Computed values

amorphous InGaZnO4, In atom (neighbours O at 2.09, 2.12, 2.13, 2.18 and 2.27 Å; nearest metal Ga at 3.06 Å; 4.82 Å from the defect) at an O vacancy (charge +1; the missing O was bonded to 3 In and 1 Zn; nearest metals In at 1.8 Å, Zn at 1.9 Å, In at 2.5 Å, In at 2.6 Å and Ga at 3.5 Å)
functional: HSE06 on r2SCAN geometries
remark: a learned potential made the glass; this form is never the stable one in HSE06
net s spin on the atom (in its PAW sphere): 0.002 electrons
net p spin on the atom (in its PAW sphere): 0.001 electrons
net d spin on the atom (in its PAW sphere): 0.001 electrons

a-Ga-Zn-O (cation ratio Ga:Zn = 1:5), Ga atom (neighbours O at 1.87, 1.95 and 1.97 Å; H at 1.77 Å; nearest metal Zn at 2.71 Å; 1.63 Å from the defect) with the most spin in its sphere at an O vacancy holding one H (charge 0; as H on metal; the missing O was bonded to 1 Ga and 3 Zn; nearest metals Ga at 1.6 Å, Zn at 2.0 Å, Zn at 2.1 Å, Zn at 2.8 Å and Ga at 3.2 Å)
functional: HSE06 on r2SCAN geometries
remark: a learned potential made the glass; this form is never the stable one in HSE06
net s spin on the atom (in its PAW sphere): 0.068 electrons
net p spin on the atom (in its PAW sphere): 0.076 electrons
net d spin on the atom (in its PAW sphere): 0.014 electrons

amorphous In-Ga-Zn oxide (In:Ga:Zn = 1:2:1), In atom (neighbours O at 2.14, 2.15, 2.26 and 2.26 Å; H at 2.23 Å; nearest metal Zn at 3.02 Å; 1.71 Å from the defect) with the most spin in its sphere at an O vacancy holding one H (charge 0; as H on metal; the missing O was bonded to 2 In, 1 Ga and 1 Zn; nearest metals In at 1.7 Å, Zn at 1.9 Å, Ga at 2.5 Å, In at 2.7 Å and Zn at 3.9 Å)
functional: LAK on r2SCAN geometries
remark: a learned potential made the glass; this form is never the stable one in HSE06
net s spin on the atom (in its PAW sphere): 0.099 electrons
net p spin on the atom (in its PAW sphere): 0.065 electrons
net d spin on the atom (in its PAW sphere): 0.002 electrons

amorphous In-Ga-Zn oxide (In:Ga:Zn = 2:1:2), In atom (neighbours O at 2.04, 2.13, 2.14, 2.17 and 2.33 Å; nearest metal Ga at 3.22 Å; 5.02 Å from the defect) at an O vacancy (charge +1; the missing O was bonded to 1 In and 2 Ga; nearest metals Ga at 1.7 Å, Ga at 1.9 Å, In at 2.6 Å, Ga at 3.1 Å and Zn at 3.4 Å)
functional: HSE06 on r2SCAN geometries
remark: a learned potential made the glass; this form is never the stable one in HSE06
net s spin on the atom (in its PAW sphere): 0.002 electrons
net p spin on the atom (in its PAW sphere): 0.003 electrons
net d spin on the atom (in its PAW sphere): 0.001 electrons

amorphous mixed oxide of indium, gallium and zinc in the atomic proportions 5:1:6, In atom (neighbours O at 2.04, 2.05, 2.07 and 2.17 Å; nearest metal Zn at 2.92 Å; 2.27 Å from the defect) at an O vacancy (charge +1; the missing O was bonded to 1 In and 2 Zn; nearest metals Zn at 1.9 Å, Zn at 1.9 Å, In at 2.3 Å, Zn at 2.8 Å and Zn at 3.1 Å)
functional: HSE06 on r2SCAN geometries
remark: a learned potential made the glass; it may ionize in a larger cell; this form is never the stable one in HSE06
net s spin on the atom (in its PAW sphere): 0.008 electrons
net p spin on the atom (in its PAW sphere): 0.008 electrons
net d spin on the atom (in its PAW sphere): 0.005 electrons

amorphous mixed oxide of indium, gallium and zinc in the atomic proportions 2:1:1, In atom (neighbours O at 2.05, 2.12, 2.16, 2.19 and 2.23 Å; H at 2.02 Å; nearest metal Zn at 3.01 Å; 2.02 Å from the defect) at interstitial H (charge 0; as H on metal; nearest metals Zn at 1.8 Å, Zn at 1.9 Å, In at 2.0 Å, Zn at 2.4 Å and Ga at 3.2 Å)
functional: LAK on r2SCAN geometries
remark: a learned potential made the glass; this form is never the stable one in HSE06
net s spin on the atom (in its PAW sphere): -0.004 electrons
net p spin on the atom (in its PAW sphere): 0.002 electrons
net d spin on the atom (in its PAW sphere): 0.015 electrons

amorphous In-Ga-Zn oxide (In:Ga:Zn = 1:3:6), O atom (neighbours Ga at 1.90 Å (which has 3 O), Ga at 1.91 Å (4 O), Zn at 2.03 Å (4 O), Zn at 2.36 Å (4 O); 2.59 Å from the defect) at an O vacancy (charge +1; the missing O was bonded to 2 Ga and 1 Zn; nearest metals Ga at 1.7 Å, Ga at 1.7 Å, Zn at 2.0 Å, Zn at 3.1 Å and Zn at 3.5 Å)
functional: LAK on r2SCAN geometries
remark: a learned potential made the glass; this form is never the stable one in HSE06
net s spin on the atom (in its PAW sphere): 0.009 electrons
net p spin on the atom (in its PAW sphere): 0.042 electrons

a-Ga-Zn-O (cation ratio Ga:Zn = 1:1), Zn atom (neighbours O at 1.91, 1.94, 2.00 and 2.13 Å; nearest metal Zn at 2.77 Å; 5.2 Å from the defect) at an O vacancy (charge +1; the missing O was bonded to 1 Ga and 3 Zn; nearest metals Ga at 1.9 Å, Zn at 2.5 Å, Zn at 2.6 Å, Zn at 2.7 Å and Ga at 3.6 Å)
functional: LAK on r2SCAN geometries
remark: a learned potential made the glass; this form is never the stable one in HSE06
net s spin on the atom (in its PAW sphere): 0.002 electrons
net p spin on the atom (in its PAW sphere): 0.002 electrons
net d spin on the atom (in its PAW sphere): 0.002 electrons

a-Ga-Zn-O (cation ratio Ga:Zn = 5:1), Ga atom (neighbours O at 1.81, 1.86, 1.88 and 1.93 Å; nearest metal Zn at 2.93 Å; 4.47 Å from the defect) at an O vacancy (charge +1; the missing O was bonded to 3 Ga; nearest metals Ga at 1.9 Å, Ga at 2.1 Å, Ga at 2.2 Å, Zn at 2.9 Å and Ga at 3.0 Å)
functional: HSE06 on r2SCAN geometries
remark: a learned potential made the glass; it may ionize in a larger cell; this form is never the stable one in HSE06
net s spin on the atom (in its PAW sphere): 0.007 electrons
net p spin on the atom (in its PAW sphere): 0.005 electrons
net d spin on the atom (in its PAW sphere): 0.001 electrons

a-In-Zn-O (cation ratio In:Zn = 1:3), Zn atom (neighbours O at 1.92, 1.94 and 1.96 Å; H at 1.63 Å; nearest metal Zn at 2.85 Å; 1.63 Å from the defect) at interstitial H (charge 0; as H on metal; nearest metals Zn at 1.6 Å, Zn at 1.7 Å, Zn at 2.8 Å, In at 2.9 Å and Zn at 3.4 Å)
functional: LAK on r2SCAN geometries
remark: a learned potential made the glass; the structure isn't a minimum in HSE06; this form is never the stable one in HSE06
net s spin on the atom (in its PAW sphere): -0.014 electrons
net p spin on the atom (in its PAW sphere): -0.012 electrons
net d spin on the atom (in its PAW sphere): 0.112 electrons

amorphous In-Ga-Zn oxide (In:Ga:Zn = 1:4:1), Ga atom (neighbours O at 1.82, 1.82 and 1.91 Å; nearest metal Ga at 3.13 Å; 1.73 Å from the defect) with the most spin in its sphere at an O vacancy (charge +1; the missing O was bonded to 3 Ga; nearest metals Ga at 1.7 Å, Ga at 2.0 Å, Ga at 2.1 Å, Ga at 2.8 Å and Ga at 3.4 Å)
functional: r²SCAN
remark: a learned potential made the glass; this form is never the stable one in HSE06
net s spin on the atom (in its PAW sphere): 0.104 electrons
net p spin on the atom (in its PAW sphere): 0.117 electrons
net d spin on the atom (in its PAW sphere): 0.006 electrons

a-Ga-Zn-O (cation ratio Ga:Zn = 1:2), O atom (neighbours Ga at 1.87 Å (which has 4 O), Ga at 1.87 Å (4 O), Ga at 1.91 Å (3 O); 3.04 Å from the defect) at an O vacancy holding one H (charge 0; as H on metal; the missing O was bonded to 1 Ga and 3 Zn; nearest metals Ga at 2.0 Å, Zn at 2.0 Å, Zn at 2.3 Å, Zn at 2.6 Å and Ga at 3.5 Å)
functional: r²SCAN
remark: a learned potential made the glass; this form is never the stable one in HSE06
net s spin on the atom (in its PAW sphere): 0.010 electrons
net p spin on the atom (in its PAW sphere): 0.043 electrons

amorphous mixed oxide of indium, gallium and zinc in the atomic proportions 1:3:2, Ga atom (neighbours O at 1.81, 1.84, 1.85 and 1.90 Å; nearest metal Ga at 2.81 Å; 4.28 Å from the defect) at interstitial H (charge 0; as H on metal; nearest metals Zn at 1.7 Å, Ga at 2.8 Å, Ga at 2.8 Å, Zn at 3.0 Å and Zn at 3.1 Å)
functional: HSE06 on r2SCAN geometries
remark: a learned potential made the glass; the structure isn't a minimum in HSE06; this form is never the stable one in HSE06
net s spin on the atom (in its PAW sphere): 0.002 electrons
net p spin on the atom (in its PAW sphere): 0.003 electrons
net d spin on the atom (in its PAW sphere): 0.001 electrons

am-Ga₂O₃, Ga atom (neighbours O at 1.84, 1.85, 1.89 and 1.91 Å; nearest metal Ga at 3.11 Å; 3.72 Å from the defect) at an O vacancy holding one H (charge 0; as H on metal; the missing O was bonded to 3 Ga; nearest metals Ga at 1.8 Å, Ga at 2.2 Å, Ga at 2.2 Å, Ga at 3.0 Å and Ga at 3.2 Å)
functional: HSE06 on r2SCAN geometries
remark: a learned potential made the glass; this form is never the stable one in HSE06
net s spin on the atom (in its PAW sphere): 0.002 electrons
net p spin on the atom (in its PAW sphere): 0.000 electrons
net d spin on the atom (in its PAW sphere): 0.001 electrons

a-Ga-Zn-O (cation ratio Ga:Zn = 2:1), Ga atom (neighbours O at 1.82, 1.85, 1.85 and 1.87 Å; nearest metal Ga at 3.03 Å; 2.55 Å from the defect) at interstitial H (charge 0; as H on metal; nearest metals Zn at 1.7 Å, Ga at 1.9 Å, Ga at 2.6 Å, Zn at 2.8 Å and Ga at 3.4 Å)
functional: LAK on r2SCAN geometries
remark: a learned potential made the glass; the structure isn't a minimum in HSE06; this form is never the stable one in HSE06
net s spin on the atom (in its PAW sphere): -0.002 electrons
net p spin on the atom (in its PAW sphere): -0.003 electrons
net d spin on the atom (in its PAW sphere): -0.001 electrons

amorphous mixed oxide of indium, gallium and zinc in the atomic proportions 3:2:1, In atom (neighbours O at 2.11, 2.12, 2.13 and 2.23 Å; nearest metal Ga at 3.09 Å; 1.96 Å from the defect) with the most spin in its sphere at an O vacancy (charge +1; the missing O was bonded to 1 In, 2 Ga and 1 Zn; nearest metals In at 2.0 Å, Ga at 2.0 Å, Zn at 2.5 Å, Ga at 2.5 Å and Ga at 3.5 Å)
functional: HSE06 on r2SCAN geometries
remark: a learned potential made the glass; this form is never the stable one in HSE06
net s spin on the atom (in its PAW sphere): 0.065 electrons
net p spin on the atom (in its PAW sphere): 0.072 electrons
net d spin on the atom (in its PAW sphere): 0.012 electrons

amorphous mixed oxide of indium, gallium and zinc in the atomic proportions 5:1:3, H atom (neighbours In at 1.84 Å (which has 4 O), In at 1.91 Å (5 O); nearest O at 2.52 and 2.77 Å) at an O vacancy holding one H (charge 0; as H on metal; the missing O was bonded to 2 In, 1 Ga and 1 Zn; nearest metals In at 2.0 Å, In at 2.0 Å, In at 2.6 Å, In at 3.3 Å and Ga at 3.5 Å)
functional: r²SCAN
remark: a learned potential made the glass; the structure isn't a minimum in HSE06; it may ionize in a larger cell; this form is never the stable one in HSE06
net s spin on the atom (in its PAW sphere): 0.008 electrons

amorphous mixed oxide of indium, gallium and zinc in the atomic proportions 1:1:2, Zn atom (neighbours O at 1.97, 2.00, 2.04 and 2.05 Å; H at 2.11 Å; nearest metal Zn at 2.85 Å; 2.11 Å from the defect) at interstitial H (charge 0; as H on metal; nearest metals Zn at 1.6 Å, Zn at 2.1 Å, Zn at 2.8 Å, Zn at 3.2 Å and In at 3.3 Å)
functional: HSE06 on r2SCAN geometries
remark: a learned potential made the glass; the structure isn't a minimum in HSE06; this form is never the stable one in HSE06
net s spin on the atom (in its PAW sphere): -0.006 electrons
net p spin on the atom (in its PAW sphere): -0.006 electrons
net d spin on the atom (in its PAW sphere): 0.018 electrons

a-In-Ga-O (cation ratio In:Ga = 1:1), In atom (neighbours O at 2.05, 2.05, 2.12, 2.19 and 2.20 Å; nearest metal Ga at 3.13 Å; 2.35 Å from the defect) at an O vacancy (charge +1; the missing O was bonded to 1 In and 2 Ga; nearest metals Ga at 1.8 Å, Ga at 1.9 Å, In at 2.3 Å, In at 3.5 Å and Ga at 3.6 Å)
functional: HSE06 on r2SCAN geometries
remark: a learned potential made the glass; this form is never the stable one in HSE06
net s spin on the atom (in its PAW sphere): -0.001 electrons
net p spin on the atom (in its PAW sphere): 0.000 electrons
net d spin on the atom (in its PAW sphere): 0.002 electrons

amorphous mixed oxide of indium, gallium and zinc in the atomic proportions 2:3:1, H atom (neighbours Zn at 1.75 Å (which has 4 O), Ga at 2.19 Å (4 O); nearest O at 2.02 and 2.40 Å) at interstitial H (charge 0; as H on metal; nearest metals Zn at 1.8 Å, Ga at 2.2 Å, In at 2.5 Å, Ga at 3.2 Å and Ga at 3.4 Å)
functional: LAK on r2SCAN geometries
remark: a learned potential made the glass; the structure isn't a minimum in HSE06; this form is never the stable one in HSE06
net s spin on the atom (in its PAW sphere): 0.198 electrons